Task: estimate the WC result for Bi substituting for Se (next to 4 Zn) in HgZn5Se2Te4 [P3] (16.7% Bi).
Answer: calculated widest DOS gap near the Fermi level EF 0.511 eV and calculated E_LUMO − E_HOMO 0.000 eV

Q: What does optB88-vdW give for a neutral Be interstitial in trigonal SrBeSbH [P3m1, #156] (72-atom cell)?
A: The calculated widest DOS gap near the Fermi level EF is 1.364 eV and the calculated E_LUMO − E_HOMO is 0.000 eV.